hcp Al [P63/mmc]; DFT-PBEsol; elastic stiffness c13 51.16 GPa; elastic stiffness c33 123.5 GPa; elastic stiffness c44 14.07 GPa; VRH Poisson's ratio 0.361; v_L (polycrystal) 6.403 km s⁻¹; transverse wave speed c_T in a polycrystalline solid 2.985 km s⁻¹ [experiment: Al (Fm-3m): Poisson's ratio = 0.345 (isotropic), longitudinal speed of sound = 6374 m/s (isotropic, derived from tabulated elastic moduli), transverse speed of sound = 3.04 km/s (approximate)]
Li4CoO3 [Cc]; DFT-r2SCAN; magnetic moment per atom 0.38 μB/atom